Computed values

compound & system & method & remark & result \\
\hline
SiMe3(NEt2) adsorbed on α-cristobalite SiO2(101) with 2.4 OSiMe3 and 2.4 OH per nm² & coverage 0.61 × 10¹⁴ cm⁻², molecular state & rev-vdW-DF2//r²SCAN+rVV10 & not checked against measurements; one of several forms of this termination & adsorption energy (negative if bound) -0.52 eV \\
m-hafnium oxide & $\mathrm{V_{O}}$ defect, at the O site with 4 Hf neighbors (average distance 2.20 Å), spin moment 1 μB in the +1 charge state and 0 μB in the 0 charge state, with the +1 charge state in a metastable structure & DFT-r2SCAN & such values missed their lab check & Franck–Condon relaxation energy in charge state +1 after a vertical transition from charge state 0 0.94 eV; Huang–Rhys factor S for relaxation in charge state +1 from the geometry of charge state 0 29; effective phonon energy ħΩ in charge state +1, along the +1/0 configuration coordinate 26 meV; Franck–Condon relaxation energy in charge state 0 after a vertical transition from charge state +1 0.94 eV; Huang–Rhys factor S for relaxation in charge state 0 from the geometry of charge state +1 28; effective phonon energy ħΩ in charge state 0, along the +1/0 configuration coordinate 26 meV \\